Cu6 adsorbed on single-layer 1T-SnS2, lowest-energy isomer identified, without surface reaction
functional: rev-vdW-DF2
remark: the same calculation in r2SCAN+rVV10 missed its lab check; a much lower form may have been missed; a larger cell may hold a lower, longer shape; rests on an intact structure that is metastable against reacting with the surface
energy to split into supported clusters of 3 and 3 atoms: 1.50 eV

reaction [VO(O2)2(H2O)]⁻ + H2O2 ⇌ [VO(H2O2)(O2)2]⁻ + H2O in aqueous solution, ligand, in any protonation state: peroxide
functional: ωB97M-V/SMD//B3LYP-D4 with 12 explicit outer waters plus a DLPNO-CCSD(T) correction found without them
remark: not checked against measurements, and ωB97M-V/SMD's mean absolute error on binding constants is 1.8 log units
decimal logarithm of the equilibrium constant K at 25 °C: -4.4

an extra Na atom in amorphous Zn2SiO4, charge +1, mean over cells
functional: DFT (r2SCAN)
remark: a learned potential made the glass
Bader charge on the sodium (Na) atom before migration: 0.89 e
total magnetic moment in the initial state of migration: 0 μ_B
nearest-neighbor distance of Na in the initial state of migration: 2.23 Å
strain energy of the glass in the initial state of migration: 0.18 eV

the reaction Mo((CH3)3CN)2(N(CH3)2)2* → Mo((CH3)3CN)2(CH3NCH2)(N(CH3)2)* + H* on Si-terminated hexagonal MoSi2(10-11)
functional: rev-vdW-DF2
remark: further bonds break past the saddle
carbon-hydrogen distance in the activated complex (bond being broken): 1.57 Å
magnitude of the imaginary frequency at the transition state in the rigid-slab approximation: 718 cm-1
total net Bader charge of the adsorbed species in the TS geometry: -1.96 e
zero-point energy contribution to the forward activation barrier: -0.22 eV

SiO2 on the (001) surface of Si0.75Ge0.25 constrained in plane to the silicon lattice, Si atom (bonded to 3 Si at 2.36 to 2.62 Å and 1 Ge at 2.41 Å; 2.2 Å from the defect's centre; 3.3 Å into the Si0.75Ge0.25 from the interface) at a Si vacancy (charge -2; 4.8 Å into the Si0.75Ge0.25 from the interface) in a stack
functional: PBEsol ΔSCF on HSE06 geometries
remark: atoms' shifts narrowly missed their lab check; one small model of the interface; the alloy is an ordered stand-in; the frozen core made Si's shifts 12% too large in test molecules
Si 2p chemical shift relative to the same atom in the absence of the defect: -0.88 eV
initial-state term of ΔEB(Si 2p) relative to the same atom in the defect-free model: -0.69 eV
Si 2p ΔBE, final-state part (with defect minus without, same atom): -0.19 eV

Cu substituting for one Ni atom 3.4 Å beneath the (100) surface of ferromagnetic Ni
functional: rev-vdW-DF2
vertical offset of Cu above the highest atoms of the clean substrate: -3.43 Å
Cu offset from the lattice site: 0.02 Å
distance between Cu and the closest Ni atom: 2.48 Å
Bader charge on Cu: 0.04 e
change in the slab's magnetic moment: -0.9 μB
maximal displacement magnitude among host atoms: 0.04 Å

SiCl4(ads) → SiCl3(ads) + Cl(ads) on Si-terminated PtSi(011) (axes b < a < c)
functional: harmonic transition-state theory on RPBE//rev-vdW-DF2
log10(k_rev/s⁻¹) at 300 °C, per site at unit coverages: -6.2
log10 of the reactive sticking coefficient at 300 °C: -12.7

bare Mo(110), MoCl5 adsorbed on a full inhibitor layer of acetic acid (bound by AcOH → C2H3O* + O* + ½ H2; 3.9 per nm²), 1.54 nm² cell, gas at 10 Pa
functional: transition-state theory on r²SCAN+rVV10
remark: not checked against measurements; with estimated vibrations
log10 of the equilibrium fractional coverage by the intact molecule at 400 °C, ignoring reactions: 0.0

clean Pt(111), reaction H2 → H* + H* (dissociative adsorption), slab model with a 1.07 nm² lateral cell
functional: r²SCAN+rVV10
remark: not checked against measurements; its electronic state is in doubt
binding energy before reaction (negative if bound): -0.07 eV
reaction energy from separated reactants to product: -1.05 eV
E_rxn at the most stable site found (product vs. separated reactants): -1.14 eV

Ta(CH3O)2 adspecies on the Si termination of TaSi2(10-12)
functional: r²SCAN+rVV10//rev-vdW-DF2
remark: the same calculation in rev-vdW-DF2 missed its lab check
ΔE_form (ref. Ta(s), CH4(g), H2O(g), H2(g)): -0.43 eV

Al7BN8 in Cm, Ti on Al's site, an ordered alloy, on the 4b site with 4 N neighbours at a mean 1.90 Å
functional: r²SCAN with HSE06 band edges
remark: this method missed its lab check
highest stable charge state: 1 e

gas-phase dissociative ionization e⁻ + Si(O)HMe → Si(O)H⁺ (rearranged) + CH3 + 2 e⁻
functional: ωB97M-V//ωB97X-D3(BJ)
remark: not checked against measurements
thermochemical onset at 0 K: 9.63 eV

gas-phase dissociative ionization e⁻ + P(OEt) → P⁺ + OEt + 2 e⁻
functional: r²SCAN-D4//ωB97X-D3(BJ)
remark: not checked against measurements; a structure keeps a stray imaginary mode
thermochemical onset at 0 K: 13.80 eV

Ta-decorated Σ11 (113)[1-10] STGB of FCC Ir, substitutional at Ir site, 8.16 solute atoms/nm²
functional: DFT (r2SCAN)
minimum Ta-Ta distance: 2.72 Å
nearest-neighbor Ta-Ir distance (shortest): 2.77 Å
Bader charge of the Ta solute: 1.44 e
grain boundary expansion relative to the clean boundary, measured along the boundary normal: 0.16 Å

hydroxyl-covered β-Ga2O3(010) slab with 5.8 terminal and 5.8 bridging OH per nm² of surface, C atom (in C9H24HfN3; bonded to 2 H, N and C; one of 3 alike) of the adsorbed product of the step O-H* + Hf(NEtMe)4 → O-Hf(NEtMe)3* + HNEtMe, adsorbed at a surface density of 0.73 × 10¹⁴ per cm²
functional: r²SCAN on r²SCAN+rVV10 geometries
remark: the product may have lower forms
atoms-in-molecules (AIM) charge on C in the ground state: 0.41 e
final-state Bader charge of C, including the core-hole charge: -0.73 e
adsorbate's uptake of Bader electrons in response to core ionisation (overstates the charge transfer): 0.10
difference between the highest and lowest initial-state C 1s shifts of like atoms: 0.37 eV

the first transition state in the aqueous cleavage of the Si-O bond of Si(OH)3-OCH3 (a cluster model of deposited SiO2) by HF2⁻, 3 further explicit waters, etchant at 1 mol/L, associative path; at this point: Si-F forms and H transfer
functional: ωB97M-V/SMD//B3LYP-D4
WBI of the Si–O bond to the leaving group: 0.61
IAO-derived charge of the silicon center: 1.90 e
intrinsic atomic orbital (IAO) charge of the departing oxygen: -0.75 e
forming-bond Si–F Wiberg index: 0.25

InGaZnO4 (amorphous, low density, 5.53 g/cm³), O atom (bonded to 2 In and 1 Ga; to 3 In and 1 Zn without the defect; 2.13 Å from the defect) at an O vacancy (charge +2; the missing O was bonded to 3 In and 1 Ga; nearest metals In at 1.7 Å, Ga at 2.5 Å, In at 2.5 Å, In at 2.6 Å and Zn at 3.0 Å)
functional: LAK on r²SCAN geometries
remark: such values missed their lab check; a learned potential made the glass; includes a lasting rearrangement of the glass
NQCC C_Q for ¹⁷O: 2.12 MHz

elemental silicon, Co interstitial defect next to a substitutional B dopant (Co_i–B_Si), charge 0, spin 1, about C3v symmetry, nucleus: Co with 1 B at 2.17 Å and 9 Si at 2.44 to 2.79 Å, part of the defect and with the most spin
functional: PBEsol on HSE06 geometries
N↑ − N↓ in the atom's Voronoi cell: 1.287 electrons

gas-phase dissociative electron attachment e⁻ + SiF2(NEtMe) → SiF(NEtMe)⁻ + F
functional: PBE0-D3(BJ)//ωB97X-D3(BJ)
remark: not checked against measurements
thermochemical onset at 0 K: 4.63 eV

the aqueous cleavage of the Si-F bond of Si(OH)2F-F by water (helped by HF), 3 further explicit waters, etchant at 1 mol/L, associative path
functional: ωB97M-V/SMD//B3LYP-D4
remark: this method missed its lab check
Gibbs energy change ΔG for forming the prereaction complex from the separated reactants at 25 °C: 15.3 kJ mol⁻¹
relative Gibbs energy of TS1 (Si-O bond forming and H transfer, 25 °C, separated reactants taken as zero): 32.9 kJ mol⁻¹
G_rel of the intermediate (adduct, 25 °C, separated reactants as reference): 25.0 kJ mol⁻¹
ΔG(separated reactants → TS2) for Si–F bond cleavage with 4 transfers of H at 25 °C: 57.2 kJ mol⁻¹
Gibbs free energy change from the separated reactants to the product complex at 25 °C: 38.2 kJ mol⁻¹

Al2O3 on Al0.25Ga0.75N(0001), O atom (bonded to 2 Al at 1.78 to 1.96 Å and 1 Ga at 1.94 Å; 1.1 Å into the amorphous Al2O3 from the interface at the Ga face (0001) of Al0.25Ga0.75N) in a stack
functional: PBEsol ΔSCF on HSE06 geometries
remark: atoms' shifts narrowly missed their lab check; one small model of the interface; the glass has partly ordered
oxygen 1s binding energy minus its average over the interior of the amorphous Al2O3 layer: -0.01 eV
initial-state contribution to the O 1s core-level shift relative to the mean line inside the amorphous Al2O3: 0.48 eV
total minus initial-state O 1s core-level shift (both relative to the mean line inside the amorphous Al2O3): -0.49 eV

gaseous Ta(NtBu)(NH2)3, name: triamido(tert-butylimido)tantalum
functional: ωB97X-D3(BJ)
Hirshfeld atomic charge of Ta: 0.71 e
q_Hirshfeld(NtBu): -0.28 e
stockholder (Hirshfeld) charge on each amido group: -0.14 e

the gas-phase dissociative electron attachment e⁻ + Zr(NEt2)2 → Zr(NEt2) + NEt2⁻
functional: PBE0-D3(BJ)//ωB97X-D3(BJ)
remark: not checked against measurements; a ground state's spin is unsure
thermochemical onset at 0 K: 3.30 eV

reaction [Al(OH)3–OSi(OH)3]⁻(aq) + H3PO4(aq) (Al–O cleavage, Al silicate cluster model), 3 additional explicit waters, etchant concentration 1 mol/L, via initial coordination of the entering group to the metal
functional: LC-ωPBE-D3(BJ)/SMD//B3LYP-D4
remark: this method missed its lab check; includes the metal's uptake of water; the metal may hold too few waters; forms with a further bridge, which can be much lower, were left out
Gibbs energy change ΔG for forming the prereaction complex from the separated reactants at 25 °C: -10.8 kJ mol⁻¹
ΔG of TS1 for Al-O bond formation at 25 °C with respect to the separate reactants: 9.2 kJ mol⁻¹
Gibbs energy change at 25 °C from the separated reactants to the first intermediate (bond uncleaved, metal bearing a new group other than water): -46.0 kJ mol⁻¹
Gibbs free energy change from the isolated reactants to the second transition state (involving 2 H transfers) at 25 °C: -3.0 kJ mol⁻¹
G_rel of intermediate 2 after coordination of a new non-water ligand to the metal and before bond cleavage (25 °C, reference: separated reactants): -10.9 kJ mol⁻¹
free energy at 25 °C of the third activated complex (cleavage of the Al-O bond) with the separated reactants taken as zero: -1.3 kJ mol⁻¹